Calculated properties

crystal; space group; system; method; remark; result; observed
SnGeSeTe; R3m; -; MACE-MPA-0 (machine-learned potential); -; B0 28 GPa; -
NbTi3Si4; Pmmm; -; PET-OMAD-S (machine-learned potential); -; V/N 14.5 Å^3/atom; -
Pb3V2O7; I4/mmm; -; MACE-MPA-0 (machine-learned potential); without LO-TO splitting; highest-frequency Γ mode without LO–TO splitting 498 cm-1; -
CdZnSSe; P3m1; -; DFT (PBE); -; "elastic stiffness constant C33 106.7 GPa; elastic stiffness constant C44 17.70 GPa; ν (Hill average) 0.330; longitudinal sound speed in the polycrystalline material 4.039 km s⁻¹; transverse elastic wave velocity in the polycrystal 2.034 km s⁻¹; θD^el 233.1 K"; -
InSbTe3; C2/m; -; PBE+D3(BJ); -; V/N 30.8 Å^3/atom; -
CuCoSeTe; -; 2D sheet; PW91; -; total magnetic moment per atom 0.63 Bohr magnetons per atom; -
wurtzite ZnSe; P63mc; +1.5% biaxial strain in the (0001) plane; GW (G₀W₀@PBEsol); -; calculated minimum direct energy gap 2.276 eV; unstrained ZnSe (wurtzite, P63mc): band gap 2.83 eV (300 K, direct)
TiO2; -; 2D sheet; DFT (PBEsol); -; "mean nearest-neighbour distance 1.962 Å; geometric thickness (center to center of the outermost atoms) 1.924 Å; unit-cell parameter a 2.961 Å; average O-site bond length (3 nearest neighbors) 1.962 Å"; -
cubic NaTaO3; -; (001) plane strained biaxially by +2%; DFT (r2SCAN); doubtful; effective mass of electrons 0.43 mₑ; -
B3P2Sb; P3m1; -; DFT (PBE); -; calculated minimum direct energy gap 1.515 eV; -
Ge3SiC4; P3m1; -; GFN1-xTB (tight binding); doubtful: it relaxed to a cell whose proportions differ from the given one's by over 8%; calculated minimum direct energy gap 1.716 eV; -
Au3Pd; Pmmn; -; PET-MAD-S 1.6 (machine-learned potential); -; V/N 17.1 Å^3/atom; -